ZrSrN2 in R-3m (+1.2% (0001) biaxial strain) was studied in DFT (r2SCAN), where its strain energy equals 4.687 meV atom⁻¹ and its direction-averaged in-plane stress σ_ip (positive for tension) equals 4.380 GPa. CaSrO2 in R-3m ((11-20) in-plane biaxial strain of -4.5%, no out-of-plane cell relaxation) was studied in DFT (PBEsol), where its strain energy equals 55.61 meV atom⁻¹ and its direction-averaged in-plane stress σ_ip (positive for tension) equals -14.10 GPa. Ge3Si in R3m ((0001) in-plane biaxial strain of +2%, no out-of-plane cell relaxation) was studied in DFT (r2SCAN), where its strain energy equals 10.08 meV atom⁻¹ and its direction-averaged in-plane stress σ_ip (positive for tension) equals 3.688 GPa. MgTe (magnesium telluride) in R-3m (+0.5% (0001) biaxial strain) was studied in MACE-MPA-0+D3(BJ) (machine-learned potential), where its strain energy equals 0.393 meV atom⁻¹ and its direction-averaged in-plane stress σ_ip (positive for tension) equals 0.388 GPa. Mg2Cd2HgTe5 in Imm2 (+0.8% biaxial strain in the (100) plane) was studied in MACE-MPA-0 (machine-learned potential), where its strain energy equals 0.831 meV atom⁻¹ and its direction-averaged in-plane stress σ_ip (positive for tension) equals 0.463 GPa. Within DFT (r2SCAN), Al3GaN4 in C2/m ((001) in-plane biaxial strain of -1.5%, no out-of-plane cell relaxation) is found to have a strain energy of 8.811 meV atom⁻¹ and a direction-averaged in-plane stress σ_ip (positive for tension) of -11.06 GPa. Hg4Zn3Se2Te5 in R3m (+2.4% biaxial strain in the (11-20) plane) was studied in hybrid DFT (HSE06), where its strain energy equals 9.182 meV atom⁻¹ and its direction-averaged in-plane stress σ_ip (positive for tension) equals 1.906 GPa. Within mBEEF, CsRb2MgBr5 in Immm (+0.75% biaxial strain in the (100) plane) is found to have a strain energy of 0.310 meV atom⁻¹ and a direction-averaged in-plane stress σ_ip (positive for tension) of 0.262 GPa. SO3 (sulphur trioxide) in P21/c (+2% (010) biaxial strain) was studied in r2SCAN+rVV10, where its strain energy equals 0.903 meV atom⁻¹ and its direction-averaged in-plane stress σ_ip (positive for tension) equals 0.516 GPa. Within DFT (r2SCAN), Tl2MgSiSe4 in I-42m (+2% (001) biaxial strain) is found to have a strain energy of 3.717 meV atom⁻¹ and a direction-averaged in-plane stress σ_ip (positive for tension) of 1.060 GPa. trigonal Se in P3121 (+1.5% uniaxial strain along [1-100]) was studied in rVV10 (remark: doubtful: it relaxed to a cell whose proportions differ from the given one's by over 8%), where its strain energy equals 0.347 meV atom⁻¹ and its σ (uniaxial, tension positive) equals 0.274 GPa. Within PET-MAD-S 1.6 (machine-learned potential), tetragonal potassium niobate (-1.5% strain applied along the [001] axis) is found to have a strain energy of 0.827 meV atom⁻¹ and a σ (uniaxial, tension positive) of -1.404 GPa. Cd2MgSeSTe in Cm ((001) in-plane biaxial strain of +3%, no out-of-plane cell relaxation) was studied in vdW-DF2, where its strain energy equals 13.20 meV atom⁻¹ and its direction-averaged in-plane stress σ_ip (positive for tension) equals 2.235 GPa. ZrS3 in P21/m (+2% uniaxial strain along [100]) was studied in rVV10, where its strain energy equals 2.307 meV atom⁻¹ and its σ (uniaxial, tension positive) equals 1.753 GPa. Within hybrid DFT (HSE06), Na2NiZnO4 in P2/m (+2.4% uniaxial strain along [100], other dimensions held) is found to have a strain energy of 4.263 meV atom⁻¹ and a σ (uniaxial, tension positive) of 5.472 GPa. Within hybrid DFT (HSE06), TaTe4 (tantalum tetratelluride) in P4/mcc (-0.8% strain applied along the [001] axis) is found to have a strain energy of 0.569 meV atom⁻¹ and a σ (uniaxial, tension positive) of -0.772 GPa.